Relaxed structures from a DFT study of these cases:
- an O vacancy with added N near the interface of amorphous SiO2 on amorphous InGaZnO4
- an O vacancy near the interface of amorphous SiO2 on amorphous InGaZnO4

They can include metastable forms and reference structures, such as a clean host or a free molecule. Learned potentials proposed many of the starting structures, and made any amorphous part.

A periodic cell (Ga20In20NO149Si35Zn20, charge -1), relaxed in r2SCAN:
245
Lattice="11 0 0 0 11 0 0 0 26.3236" pbc="T T T"
O 4.716 10.219 0.082
Si 9.541 10.289 0.232
O 6.993 4.429 0.337
O 7.849 9.989 0.307
O 6.693 1.808 0.356
In 8.982 2.454 0.498
O 4.614 3.736 0.504
O 1.37 7.37 0.451
Ga 6.338 0.064 0.726
O 2.113 2.421 0.658
Zn 0.061 5.688 0.661
In 5.372 5.802 0.821
O 2.037 10.364 0.753
O 9.932 0.662 0.911
O 10.145 9.054 1.11
O 6.123 7.791 1.25
O 9.291 6.284 1.255
In 8.259 8.003 1.396
Ga 0.944 8.662 1.841
Zn 2.941 3.831 1.884
Zn 8.174 4.953 1.944
In 1.912 0.935 2.173
O 1.057 4.685 2.219
N 9.049 3.295 2.357
Zn 4.801 9.123 2.49
O 6.115 10.688 2.481
O 4.302 5.329 2.61
O 2.869 8.359 2.681
Ga 10.776 3.528 2.982
O 0.832 10.193 3.124
O 6.024 2.668 3.173
O 0.264 7.486 3.165
O 3.556 10.837 3.215
O 3.199 2.516 3.399
O 8.188 8.545 3.43
O 0.593 1.974 3.469
Zn 7.893 2.348 3.545
O 7.048 5.398 3.599
Ga 5.484 4.335 3.681
Zn 3.693 6.896 3.697
Zn 0.896 5.834 3.885
Zn 7.445 10.226 3.903
In 5.037 1.045 3.994
Ga 2.376 9.672 4.025
O 5.184 8.097 4.25
O 8.604 0.727 4.321
Zn 6.895 7.296 4.462
O 10.466 4.496 4.602
In 9.939 8.057 4.615
In 10.715 0.501 4.677
O 2.484 6.078 4.957
Ga 2.557 2.159 5.106
In 8.451 4.872 5.331
O 6.191 10.783 5.306
O 1.802 0.5 5.417
O 4.854 4.554 5.406
O 7.352 3.111 5.589
O 8.455 6.897 5.561
O 2.686 8.922 5.645
O 10.464 9.715 5.682
O 4.281 1.837 5.875
Zn 5.114 9.171 5.975
O 0.165 6.958 6.096
O 10.162 1.799 6.328
O 1.934 3.498 6.298
Ga 3.244 4.927 6.29
In 7.989 1.176 6.393
Zn 10.916 3.599 6.379
Ga 1.907 7.444 6.453
Ga 5.708 3.473 6.706
O 6.223 7.919 7.071
In 2.072 10.415 7.216
O 9.456 4.776 7.284
O 3.029 6.334 7.445
Ga 4.542 0.926 7.595
O 6.178 1.785 7.594
Ga 10.121 6.552 7.568
Zn 10.092 9.716 7.567
O 4.283 10.099 7.551
O 8.227 10.489 7.588
O 6.622 4.873 7.663
O 4.065 3.852 7.864
Ga 7.545 8.809 7.928
O 1.587 8.552 8.126
O 2.795 1.207 8.219
O 9.231 8.026 8.216
Zn 10.393 1.57 8.337
Ga 2.421 2.985 8.376
Zn 5.726 6.581 8.406
O 0.357 10.906 8.41
O 8.534 2.206 8.472
Ga 8.008 4.019 8.586
O 0.573 3.193 8.727
O 0.423 6.071 8.829
Ga 6.857 1.451 9.405
In 2.324 6.943 9.387
O 4.366 7.625 9.525
O 5.081 0.691 9.687
Ga 10.811 4.584 9.708
O 6.889 9.071 9.656
In 4.799 9.602 9.718
Zn 4.857 4.082 9.798
O 6.648 3.288 9.912
O 8.976 4.889 9.935
Zn 0.956 9.646 9.949
O 3.134 3.035 10.2
O 6.312 6.116 10.424
O 3.529 5.537 10.576
O 2.866 10.117 10.733
O 10.35 10.366 10.831
O 7.709 0.727 10.886
In 3.175 1.127 10.927
In 8.401 9.668 10.912
O 1.4 8.01 11.066
Ga 7.961 5.868 11.203
O 0.576 4.961 11.348
Ga 4.799 6.739 11.319
O 9.809 2.565 11.408
Zn 2.411 4.252 11.523
O 8.998 7.317 11.657
Ga 10.607 0.932 11.801
In 7.764 2.713 11.781
O 1.306 1.619 11.955
O 4.772 8.505 12.068
O 5.738 2.546 12.347
In 0.157 6.924 12.332
Zn 10.607 3.859 12.642
O 7.629 4.682 12.582
In 2.707 8.961 12.714
O 7.591 9.488 12.827
O 3.628 1.138 13.025
O 4.589 5.743 13.083
O 9.943 0.089 13.375
O 2.202 6.888 13.378
Si 5.127 1.566 13.521
O 2.478 4.187 13.46
Zn 8.523 7.913 13.549
Ga 5.761 9.229 13.536
O 5.948 0.161 13.641
Zn 7.923 0.25 13.634
O 10.234 5.535 13.637
O 10.42 8.421 13.679
O 1.379 10.191 13.77
In 5.98 4.246 13.895
Si 3.131 5.647 13.891
In 1.93 2.04 13.983
O 8.233 2.133 13.977
Si 10.834 9.92 14.13
O 10.878 2.704 14.157
O 6.652 7.803 14.426
O 4.073 9.285 14.521
O 5.108 2.558 14.773
Si 9.467 2.575 14.96
Si 9.756 5.482 15.18
O 8.659 6.681 15.419
O 9.076 4.056 15.509
O 6.365 5.335 15.535
O 3.424 5.687 15.484
Si 7.003 6.769 15.641
O 10.326 10.064 15.682
O 2.139 2.077 15.966
O 0.045 5.688 16.113
Si 4.049 9.768 16.088
O 9.697 1.583 16.207
O 5.365 10.685 16.275
O 7.877 10.797 16.529
O 2.744 10.593 16.554
Si 9.483 0.044 16.654
Si 3.595 5.161 17.013
O 4.434 3.805 17.066
O 6.647 7.431 17.07
O 4.23 8.528 17.096
Si 2.476 1.092 17.17
Si 6.488 0.249 17.27
O 6.32 1.851 17.423
O 2.096 4.949 17.614
Si 0.581 5.51 17.616
Si 5.248 7.56 17.891
Si 4.985 2.612 17.977
O 4.426 6.178 17.973
O 3.788 1.518 18.052
O 1.25 1.058 18.23
O 0.581 7.004 18.246
O 9.947 10.815 18.172
O 10.585 4.559 18.469
O 6.381 10.605 18.751
Si 10.901 0.788 19.057
O 10.014 2.122 19.327
O 5.702 8.147 19.341
O 5.416 3.214 19.431
O 2.574 8.113 19.621
Si 1.126 7.389 19.703
Si 10.345 3.635 19.784
Si 5.792 9.674 19.928
O 0.253 0.068 20.45
O 3.198 4.15 20.362
O 0.104 8.416 20.415
O 4.256 10.007 20.35
O 0.733 3.49 20.595
O 1.287 6.041 20.575
Si 4.77 3.994 20.681
O 9.218 4.289 20.757
O 5.327 5.506 20.926
Si 3.261 8.857 20.895
Si 1.808 4.585 21.035
Si 0.508 9.725 21.295
O 6.647 9.87 21.276
O 2.071 9.575 21.723
O 3.999 7.724 21.795
O 5.01 3.182 22.055
Si 5.007 6.508 22.162
Si 8.85 4.192 22.351
O 7.615 3.157 22.469
O 1.967 4.619 22.622
O 6.396 7.147 22.641
O 10.646 9.754 22.624
O 6.087 1.011 22.824
Si 6.651 10.498 22.794
Si 6.196 2.6 23
O 10.223 3.763 23.09
O 8.395 5.574 23.058
O 8.217 10.63 23.179
O 4.315 5.635 23.376
O 8.792 8.098 23.484
Si 7.691 6.913 23.604
Si 9.379 9.605 23.579
Si 2.881 5.015 23.868
O 5.819 9.639 23.852
O 5.923 3.077 24.534
O 0.826 2.221 24.572
Si 10.477 3.163 24.581
O 2.122 6.264 24.61
O 2.974 3.663 24.77
O 9.151 2.273 24.859
O 9.953 9.995 25.032
O 3.027 0.851 25.101
O 7.099 6.947 25.12
O 2.8 8.987 25.065
Si 2.237 2.303 25.352
In 5.671 8.427 25.449
Si 2.54 7.447 25.641
O 10.618 4.2 25.825
Si 3.108 10.406 25.869
Si 5.988 3.213 26.148
O 4.085 7.071 26.066

A periodic cell (Ga20In20NO149Si35Zn20, charge +4, net moment 1 μB), relaxed in r2SCAN:
245
Lattice="11 0 0 0 11 0 0 0 26.3236" pbc="T T T"
O 10.047 0.544 0.147
O 7.814 9.983 0.208
O 1.563 7.689 0.417
O 6.847 1.97 0.501
Ga 6.411 0.202 0.613
O 2.204 2.544 0.718
O 4.703 3.775 0.653
Zn 8.938 1.872 0.899
In 5.375 5.849 0.897
O 3.017 10.476 0.952
O 6.575 7.549 1.071
O 10.083 9.071 1.112
O 9.363 6.033 1.224
O 1.156 5.062 1.78
In 8.471 7.853 1.753
Zn 3.007 4.012 1.899
Ga 0.787 8.659 1.889
In 2.174 1.003 2.071
N 10.784 3.359 2.12
O 5.851 10.86 2.323
Ga 10.572 5.672 2.58
Zn 4.318 9.563 2.563
O 4.215 5.55 2.674
O 8.79 1.23 2.854
O 0.3 2.672 2.915
O 2.343 8.604 2.948
O 0.714 10.646 2.876
O 10.779 7.496 3.053
O 6.039 3.121 3.223
O 2.985 2.612 3.346
Zn 7.504 10.643 3.429
O 3.45 0.012 3.607
O 8.09 8.818 3.557
Zn 3.321 7.05 3.656
Ga 5.493 4.743 3.847
In 4.984 1.43 3.854
Zn 7.742 2.476 4.016
O 6.943 5.862 3.958
O 4.833 8.361 4.108
Ga 1.968 10.042 4.208
In 10.364 0.63 4.267
O 9.963 5.128 4.256
Zn 6.587 7.677 4.619
O 6.761 0.802 4.795
In 9.777 8.129 4.782
Ga 2.461 2.353 5.131
O 2.242 6.325 5.086
O 1.407 0.826 5.277
Zn 0.57 5.261 5.253
O 10.639 9.861 5.428
O 9.519 1.989 5.549
O 4.663 4.713 5.507
In 8.228 5.268 5.564
O 4.142 1.914 5.825
O 7.175 3.464 5.783
O 2.397 9.179 5.775
O 8.217 7.414 5.931
O 1.683 3.798 5.986
Zn 4.463 8.94 5.97
O 10.955 6.987 6.312
Ga 3.081 5.113 6.385
In 7.7 1.322 6.643
Ga 1.668 7.675 6.602
Ga 5.521 3.615 6.786
O 5.822 7.779 6.761
O 7.991 10.255 6.772
Zn 10.491 2.462 7.197
In 1.605 10.711 7.19
Zn 9.838 9.966 7.312
Ga 7.4 8.627 7.381
O 4.248 10.168 7.44
Ga 4.396 0.98 7.52
O 9.024 5.208 7.532
O 2.72 6.503 7.554
O 5.94 1.956 7.728
O 10.78 0.544 7.915
O 3.751 3.964 7.855
Ga 9.986 6.754 7.924
O 2.634 1.267 8.13
O 6.253 4.864 8.081
O 8.714 2.48 8.162
O 1.254 8.857 8.165
O 9.176 8.362 8.382
Zn 5.741 6.783 8.541
Ga 2.345 3.021 8.609
O 0.54 3.339 8.682
Ga 7.889 4.067 8.686
O 0.222 6.17 9.159
O 6.67 8.656 9.167
Zn 9.533 1.052 9.393
In 4.679 9.5 9.487
In 2.253 6.774 9.555
O 4.223 7.545 9.608
O 7.812 0.193 9.688
O 4.817 0.559 9.685
Zn 4.964 4.227 9.681
Ga 10.754 4.518 9.888
Ga 6.438 1.335 9.961
O 6.691 3.179 10.076
Zn 0.94 9.407 10.053
O 8.916 4.633 10.209
O 3.205 2.901 10.283
In 8.348 9.232 10.409
O 3.584 5.423 10.622
O 6.311 6.108 10.557
O 10.343 10.315 10.597
O 2.78 9.942 10.701
In 3.081 0.945 10.91
O 9.707 2.053 11.108
O 1.423 7.853 11.188
Ga 7.942 5.836 11.315
Ga 4.783 6.687 11.415
O 0.647 4.762 11.476
Zn 2.571 4.124 11.617
O 9.076 7.25 11.55
Ga 10.658 0.684 11.876
O 6.357 1.425 11.931
In 8.006 2.872 11.916
O 1.339 1.379 12.033
O 4.78 8.424 12.129
In 0.171 6.772 12.409
O 7.538 9.459 12.377
O 7.551 4.704 12.72
In 2.767 8.845 12.781
O 3.844 0.798 12.883
O 4.564 5.732 13.158
Si 5.385 1.213 13.264
Zn 0.455 3.955 13.303
Zn 8.559 8.077 13.338
Zn 7.97 0.095 13.422
O 9.956 10.847 13.373
O 2.422 4.223 13.53
O 2.179 6.88 13.523
Ga 5.782 9.091 13.589
O 10.446 8.285 13.72
O 10.298 5.454 13.761
O 8.357 1.986 13.857
O 1.393 10.11 13.857
In 1.972 1.256 14.043
Si 3.122 5.645 14.004
O 6.088 10.914 13.961
O 5.334 2.552 14.111
In 5.996 4.412 14.105
O 10.969 2.376 14.157
Si 10.839 9.756 14.237
O 6.938 7.838 14.416
O 4.093 9.107 14.581
Si 9.524 2.41 14.936
Si 9.808 5.368 15.319
O 9.125 3.902 15.445
O 3.508 5.595 15.559
O 6.409 5.471 15.687
O 8.793 6.584 15.656
Si 7.18 6.852 15.746
O 2.44 1.919 15.829
O 10.359 9.934 15.759
O 9.657 1.431 16.194
O 0.137 5.412 16.215
Si 4.042 9.579 16.167
O 5.341 10.492 16.391
O 2.722 10.435 16.542
O 7.894 10.614 16.577
Si 9.477 10.912 16.723
O 4.538 3.649 17.007
Si 2.547 0.967 17.126
Si 3.709 5.029 17.082
O 6.687 7.586 17.082
O 4.161 8.329 17.162
Si 6.512 0.093 17.299
O 6.333 1.707 17.375
O 2.222 4.811 17.701
Si 0.699 5.371 17.728
Si 5.294 7.466 17.936
O 1.218 1.077 18.023
Si 5.017 2.454 17.984
O 4.611 6.007 18.012
O 3.809 1.373 18.059
O 0.709 6.907 18.25
O 9.987 10.732 18.227
O 10.711 4.471 18.649
O 6.435 10.521 18.797
Si 0.016 0.707 19.024
O 10.147 2.012 19.413
O 5.744 8.033 19.39
O 5.36 3.015 19.468
Si 1.231 7.338 19.708
O 2.698 8.033 19.657
Si 10.384 3.515 19.919
Si 5.9 9.561 19.96
O 0.602 10.995 20.336
O 3.094 3.921 20.421
O 0.224 8.381 20.424
O 4.399 9.902 20.482
O 1.361 5.987 20.581
Si 4.662 3.735 20.726
O 9.112 4.016 20.817
O 0.632 3.5 20.941
O 5.242 5.228 20.98
Si 3.392 8.733 20.953
Si 1.809 4.557 21.141
O 6.864 9.766 21.229
Si 0.699 9.691 21.267
O 4.116 7.566 21.83
O 2.21 9.432 21.805
O 4.824 2.883 22.103
Si 5.107 6.336 22.136
Si 8.745 3.862 22.379
O 6.606 6.833 22.404
O 7.375 3.055 22.577
O 10.794 9.898 22.568
O 2.075 4.79 22.718
O 9 7.97 22.775
Si 6.784 10.298 22.761
O 6.066 0.742 22.937
Si 6.008 2.341 23.057
O 9.914 3.142 23.235
O 8.605 5.32 23.151
Si 7.965 6.831 23.227
O 8.329 10.531 23.224
Si 9.491 9.422 23.334
O 4.513 5.608 23.508
O 6.1 9.163 23.659
Si 3.032 5.118 23.936
O 5.715 2.767 24.613
Si 10.51 3.333 24.719
O 0.804 2.393 24.835
O 2.376 6.389 24.808
O 2.997 3.809 24.899
O 7.731 6.97 24.856
O 9.841 9.288 24.915
O 10.81 4.95 25.022
O 2.938 9.228 24.99
O 3.068 1.01 25.08
Si 2.305 2.423 25.415
In 6.246 8.47 25.515
In 8.739 5.271 25.686
Si 2.815 7.749 25.663
Si 3.512 10.58 25.729
O 9.298 3.168 25.82
O 5.147 10.441 25.847
Si 5.998 3.224 26.135
O 4.317 7.396 26.194
O 6.863 4.62 26.252
Zn 0.928 5.793 26.289
Si 9.492 10.09 26.267

A periodic cell (Ga20In20NO149Si35Zn20, charge +2, net moment 1 μB), relaxed in r2SCAN:
245
Lattice="11 0 0 0 11 0 0 0 26.3236" pbc="T T T"
Si 9.456 10.06 0.015
Zn 0.921 5.842 0.094
O 10.116 0.471 0.234
O 7.786 10.072 0.209
O 1.554 7.748 0.418
O 6.912 2.03 0.553
O 4.737 3.807 0.636
Ga 6.442 0.287 0.679
O 2.205 2.573 0.664
Zn 9.2 1.96 0.94
In 5.447 5.877 0.918
O 2.98 10.609 0.972
O 6.786 7.476 1.129
O 10.002 8.963 1.112
O 9.523 5.841 1.235
Zn 2.988 4.044 1.867
O 1.343 5.192 1.876
In 8.665 7.589 2.026
Ga 0.71 8.597 1.958
In 1.945 1.087 2.08
N 10.339 3.016 2.187
O 5.812 10.885 2.353
Ga 10.585 4.915 2.471
Zn 4.242 9.64 2.484
O 4.35 5.562 2.705
O 0.249 2.342 2.945
O 2.382 8.546 2.889
O 0.673 10.474 2.915
O 8.675 0.903 2.986
O 10.657 7.538 3.133
O 3.059 2.643 3.297
O 6.123 3.125 3.252
O 3.371 0.06 3.592
Zn 3.385 7.035 3.58
Zn 7.39 10.503 3.557
In 4.934 1.462 3.784
O 8.013 8.682 3.754
Ga 5.575 4.737 3.888
Zn 7.749 2.323 3.979
O 7.041 5.856 4.059
O 4.83 8.426 4.066
Ga 2.013 9.955 4.128
In 10.383 0.706 4.228
O 10.013 5.066 4.272
Zn 6.518 7.626 4.653
O 6.595 0.753 4.869
In 9.813 8.235 4.884
Ga 2.421 2.455 5.045
Zn 0.663 5.47 5.068
O 2.342 6.456 5.094
O 1.349 0.97 5.264
O 4.697 4.785 5.523
O 9.414 2.007 5.562
In 8.337 5.168 5.591
O 10.604 9.99 5.609
O 4.123 2.016 5.793
O 2.413 9.282 5.78
O 7.124 3.451 5.871
O 1.713 3.929 5.89
Zn 4.517 9.029 5.891
O 0.059 7.083 6.29
O 8.465 7.336 6.263
Ga 3.089 5.169 6.359
In 7.617 1.355 6.633
Ga 1.753 7.755 6.635
O 5.884 7.776 6.666
Ga 5.463 3.627 6.8
O 7.901 10.297 6.852
In 1.408 10.782 7.071
Zn 10.386 2.509 7.175
Ga 4.332 0.97 7.364
Ga 7.388 8.64 7.415
Zn 9.724 10.092 7.426
O 4.457 10.171 7.408
O 9.12 5.115 7.585
O 2.782 6.543 7.567
O 5.858 1.924 7.814
O 3.726 3.97 7.848
Ga 9.872 6.872 7.758
O 10.716 0.637 8.015
O 2.606 1.221 8.054
O 6.216 4.891 8.102
O 8.637 2.46 8.233
O 1.376 8.946 8.197
Ga 2.315 2.975 8.546
Zn 5.705 6.797 8.514
O 9.196 8.479 8.511
O 0.518 3.381 8.582
Ga 7.836 4.077 8.697
O 0.173 6.326 9.023
O 6.638 8.657 9.174
Zn 9.524 1.145 9.517
In 2.208 6.825 9.535
In 4.627 9.511 9.465
Ga 10.683 4.676 9.622
O 4.208 7.552 9.612
Zn 4.879 4.228 9.665
O 4.761 0.514 9.802
Ga 6.347 1.369 9.838
O 7.81 0.286 9.889
O 6.626 3.199 10.083
Zn 0.922 9.436 10.058
O 3.137 2.879 10.239
O 8.892 4.634 10.198
In 8.321 9.25 10.434
O 3.508 5.431 10.613
O 6.284 6.103 10.578
O 10.351 10.385 10.656
O 2.737 9.947 10.786
In 3.056 0.947 10.987
O 1.363 7.84 11.197
O 9.745 2.144 11.339
O 0.567 4.774 11.28
Ga 7.917 5.811 11.32
Ga 4.742 6.657 11.407
Zn 2.434 4.118 11.539
O 9.048 7.223 11.573
In 7.852 2.788 11.912
Ga 10.694 0.64 12
O 6.194 1.51 11.954
O 1.301 1.52 12.058
O 4.725 8.369 12.155
In 0.163 6.701 12.432
O 7.516 9.439 12.408
Zn 10.783 3.599 12.58
O 7.535 4.652 12.718
In 2.712 8.807 12.8
O 3.757 0.963 12.985
O 4.545 5.637 13.127
Si 5.331 1.244 13.327
Zn 8.554 8.045 13.343
O 9.921 10.796 13.448
Zn 7.939 0.05 13.51
O 2.456 4.039 13.471
O 2.16 6.729 13.477
O 10.246 5.285 13.641
Ga 5.756 9.056 13.567
O 10.431 8.217 13.759
O 1.368 10.051 13.793
O 8.32 1.949 13.901
O 6.023 10.89 13.925
In 2.051 1.901 14.033
Si 3.099 5.493 13.955
O 10.914 2.479 14.105
In 5.987 4.383 14.104
O 5.37 2.509 14.295
Si 10.867 9.697 14.256
O 6.914 7.808 14.409
O 4.09 9.076 14.589
Si 9.51 2.397 14.944
Si 9.825 5.296 15.222
O 9.1 3.869 15.492
O 3.499 5.465 15.511
O 8.803 6.524 15.548
O 6.399 5.444 15.688
Si 7.199 6.809 15.713
O 10.404 9.872 15.797
O 2.322 1.958 15.973
O 0.151 5.423 16.129
O 9.759 1.404 16.176
Si 4.065 9.577 16.156
O 5.367 10.492 16.383
O 7.925 10.65 16.498
O 2.751 10.422 16.553
Si 9.52 10.891 16.703
O 4.527 3.611 17.045
Si 3.711 4.997 17.065
O 6.749 7.54 17.071
O 4.223 8.326 17.149
Si 2.535 0.923 17.176
Si 6.552 0.081 17.278
O 6.35 1.687 17.413
O 2.217 4.841 17.685
Si 0.688 5.391 17.655
Si 5.344 7.439 17.908
Si 5.02 2.419 18.015
O 4.627 5.993 17.962
O 3.825 1.328 18.083
O 1.258 0.94 18.151
O 0.684 6.924 18.197
O 9.946 10.73 18.237
O 10.697 4.49 18.57
O 6.553 10.454 18.759
Si 10.969 0.687 19.069
O 10.146 2.044 19.359
O 5.796 7.995 19.367
O 5.368 2.993 19.491
O 2.701 8.04 19.569
Si 1.236 7.347 19.65
Si 10.397 3.549 19.858
Si 5.946 9.532 19.923
O 4.421 9.906 20.334
O 0.248 8.387 20.395
O 0.415 0.01 20.451
O 3.138 3.939 20.492
O 1.391 6 20.517
Si 4.713 3.746 20.754
O 9.131 4.062 20.754
Si 3.417 8.752 20.846
O 0.666 3.529 20.854
O 5.302 5.246 20.946
Si 1.823 4.591 21.144
O 6.829 9.737 21.241
Si 0.705 9.671 21.29
O 4.145 7.598 21.735
O 2.262 9.488 21.696
O 4.917 2.907 22.126
Si 5.123 6.366 22.095
Si 8.804 3.906 22.332
O 6.604 6.879 22.399
O 7.478 3.032 22.565
O 2.027 4.88 22.721
O 10.931 9.748 22.683
O 9.003 7.982 22.766
Si 6.874 10.312 22.766
O 6.141 0.75 22.941
Si 6.102 2.352 23.078
O 10.057 3.261 23.116
O 8.61 5.352 23.091
O 8.456 10.582 23.053
Si 7.962 6.853 23.23
Si 9.525 9.413 23.348
O 4.497 5.636 23.436
O 6.301 9.198 23.757
Si 3.029 5.163 23.934
O 5.815 2.786 24.624
Si 10.581 3.386 24.64
O 0.851 2.407 24.755
O 3.047 3.813 24.829
O 2.467 6.424 24.86
O 7.753 6.946 24.855
O 9.739 9.301 24.94
O 3.118 1.035 25.04
O 10.9 4.978 25.045
O 2.994 9.258 25.042
Si 2.341 2.441 25.377
O 9.306 3.15 25.634
In 6.397 8.534 25.648
In 8.791 5.26 25.68
Si 2.86 7.787 25.737
Si 3.537 10.633 25.771
O 5.169 10.479 25.921
Si 6.056 3.249 26.161
O 6.914 4.646 26.267
O 4.368 7.474 26.318

A periodic cell (Ga20In20NO149Si35Zn20, charge +3), relaxed in r2SCAN:
245
Lattice="11 0 0 0 11 0 0 0 26.3236" pbc="T T T"
Si 9.469 10.139 0.026
O 7.799 10.054 0.242
O 10.068 0.571 0.27
O 1.549 7.766 0.353
O 6.893 2.039 0.562
Ga 6.448 0.285 0.676
O 2.132 2.574 0.707
O 4.701 3.785 0.653
In 5.379 5.874 0.88
Zn 9.13 2.028 1.039
O 3.061 10.524 0.968
O 6.638 7.542 1.108
O 9.389 5.959 1.179
O 10.031 9.066 1.158
O 1.314 5.248 1.788
Zn 2.937 4.064 1.899
In 8.538 7.73 1.869
Ga 0.723 8.552 1.882
In 2.101 1.023 2.053
N 10.291 3.316 2.315
O 5.831 10.883 2.357
Ga 10.579 5.399 2.513
Zn 4.272 9.603 2.524
O 4.274 5.57 2.684
O 0.688 10.671 2.878
O 8.683 1.048 2.965
O 10.662 7.395 2.997
O 2.251 8.584 2.955
O 0.05 2.745 3.092
O 2.945 2.616 3.322
O 6.037 3.116 3.252
Zn 7.433 10.545 3.534
O 3.398 0.016 3.613
Zn 3.289 7.043 3.588
O 8.028 8.7 3.686
In 4.94 1.427 3.832
Ga 5.514 4.75 3.857
Zn 7.686 2.381 4.028
O 6.979 5.856 4.051
O 4.782 8.384 4.051
In 10.349 0.656 4.245
Ga 1.919 10.038 4.191
O 9.955 5.182 4.32
Zn 6.507 7.645 4.625
In 9.809 8.067 4.793
O 6.649 0.755 4.87
Ga 2.426 2.371 5.108
O 2.284 6.347 5.08
Zn 0.606 5.294 5.218
O 1.373 0.856 5.303
O 10.617 9.856 5.425
O 4.69 4.731 5.517
O 9.495 1.98 5.587
In 8.261 5.208 5.624
O 4.125 1.953 5.814
O 7.162 3.421 5.825
O 2.399 9.224 5.777
Zn 4.475 9.001 5.902
O 1.709 3.833 5.978
O 8.429 7.335 6.211
O 0.038 7.029 6.294
Ga 3.101 5.126 6.37
Ga 1.735 7.693 6.605
O 5.882 7.808 6.641
In 7.678 1.333 6.659
Ga 5.505 3.612 6.799
O 7.971 10.277 6.794
Zn 10.462 2.455 7.208
In 1.56 10.722 7.181
Zn 9.816 10.015 7.295
Ga 7.413 8.644 7.387
O 4.336 10.165 7.419
Ga 4.377 0.974 7.455
O 2.789 6.517 7.547
O 9.116 5.12 7.583
O 5.913 1.938 7.779
Ga 9.889 6.845 7.79
O 3.768 3.964 7.86
O 10.77 0.552 7.968
O 2.635 1.254 8.104
O 6.272 4.886 8.065
O 8.7 2.443 8.235
O 1.373 8.87 8.216
Zn 5.735 6.794 8.504
O 9.216 8.464 8.468
Ga 2.348 3.007 8.585
O 0.543 3.357 8.628
Ga 7.876 4.054 8.708
O 0.197 6.293 9.032
O 6.657 8.646 9.144
Zn 9.566 1.078 9.498
In 2.224 6.842 9.522
In 4.646 9.501 9.479
O 4.231 7.543 9.588
O 4.787 0.532 9.732
Zn 4.925 4.24 9.68
Ga 10.71 4.654 9.667
O 7.83 0.244 9.826
Ga 6.391 1.348 9.907
O 6.661 3.188 10.075
Zn 0.93 9.425 10.084
O 8.913 4.63 10.209
O 3.191 2.891 10.264
In 8.343 9.228 10.421
O 3.515 5.439 10.603
O 6.283 6.076 10.56
O 10.369 10.394 10.648
O 2.767 9.948 10.748
In 3.071 0.948 10.966
O 1.388 7.84 11.207
O 9.762 2.135 11.318
O 0.596 4.772 11.308
Ga 7.924 5.814 11.315
Ga 4.748 6.652 11.405
Zn 2.473 4.127 11.559
O 9.055 7.229 11.551
O 6.246 1.48 11.934
In 7.895 2.804 11.934
Ga 10.708 0.651 12.006
O 1.326 1.513 12.052
O 4.737 8.371 12.139
In 0.187 6.701 12.447
O 7.529 9.433 12.39
Zn 10.829 3.611 12.62
O 7.536 4.666 12.717
In 2.73 8.798 12.818
O 3.788 0.945 12.953
O 4.548 5.636 13.124
Si 5.357 1.231 13.305
Zn 8.565 8.043 13.337
O 9.933 10.791 13.439
Zn 7.96 0.037 13.512
O 2.463 4.035 13.484
O 2.17 6.727 13.491
Ga 5.768 9.049 13.567
O 10.255 5.291 13.65
O 10.441 8.218 13.752
O 1.379 10.053 13.784
O 8.335 1.943 13.899
O 6.044 10.883 13.914
In 2.077 1.877 14.028
Si 3.108 5.489 13.968
O 10.928 2.455 14.106
In 5.993 4.392 14.114
O 5.393 2.51 14.248
Si 10.878 9.696 14.254
O 6.926 7.803 14.403
O 4.101 9.067 14.585
Si 9.522 2.39 14.949
Si 9.832 5.298 15.234
O 9.111 3.865 15.486
O 3.518 5.46 15.519
O 8.812 6.528 15.553
O 6.411 5.446 15.697
Si 7.208 6.813 15.719
O 10.412 9.87 15.792
O 2.356 1.956 15.961
O 0.153 5.419 16.144
O 9.763 1.399 16.18
Si 4.071 9.575 16.155
O 5.372 10.496 16.363
O 2.754 10.419 16.545
O 7.931 10.642 16.495
Si 9.525 10.884 16.705
O 4.535 3.607 17.057
Si 3.717 4.992 17.076
O 6.752 7.548 17.071
Si 2.544 0.922 17.171
O 4.229 8.331 17.155
Si 6.555 0.076 17.269
O 6.356 1.683 17.408
O 2.22 4.837 17.688
Si 0.691 5.387 17.671
Si 5.348 7.44 17.913
Si 5.028 2.409 18.02
O 4.632 5.994 17.968
O 1.255 0.957 18.13
O 3.832 1.318 18.085
O 0.69 6.918 18.215
O 9.956 10.723 18.237
O 10.7 4.486 18.59
O 6.536 10.446 18.746
Si 10.977 0.687 19.062
O 10.143 2.035 19.367
O 5.799 7.988 19.375
O 5.377 2.974 19.502
O 2.707 8.035 19.592
Si 1.241 7.341 19.668
Si 10.386 3.539 19.871
Si 5.954 9.527 19.924
O 0.445 0.006 20.436
O 3.121 3.915 20.44
O 0.251 8.379 20.416
O 4.437 9.893 20.373
O 1.393 5.992 20.536
Si 4.689 3.728 20.746
O 9.119 4.052 20.774
O 0.645 3.519 20.88
Si 3.421 8.745 20.871
O 5.273 5.228 20.96
Si 1.823 4.567 21.125
O 6.869 9.754 21.22
Si 0.711 9.675 21.293
O 2.263 9.482 21.719
O 4.136 7.583 21.766
O 4.857 2.899 22.133
Si 5.122 6.353 22.103
Si 8.769 3.906 22.345
O 6.611 6.867 22.382
O 7.412 3.083 22.574
O 2.066 4.818 22.704
O 10.919 9.781 22.678
Si 6.867 10.323 22.744
O 9.009 8 22.811
O 6.13 0.758 22.918
Si 6.056 2.356 23.074
O 8.611 5.361 23.118
O 8.435 10.591 23.101
O 9.976 3.21 23.161
Si 7.956 6.867 23.232
Si 9.531 9.442 23.37
O 4.513 5.626 23.465
O 6.255 9.2 23.705
Si 3.032 5.154 23.921
O 5.763 2.759 24.633
Si 10.548 3.373 24.66
O 0.829 2.407 24.769
O 2.421 6.445 24.786
O 2.998 3.851 24.895
O 7.718 6.97 24.856
O 10.865 4.979 24.998
O 3 9.284 24.986
O 9.787 9.368 24.967
O 3.104 1.057 25.1
Si 2.306 2.458 25.409
In 8.75 5.263 25.647
In 6.333 8.542 25.588
O 9.318 3.176 25.725
Si 2.841 7.804 25.657
Si 3.565 10.63 25.745
O 5.197 10.506 25.873
Si 6.018 3.243 26.16
O 6.861 4.652 26.241
O 4.333 7.458 26.233
Zn 0.964 5.814 26.297
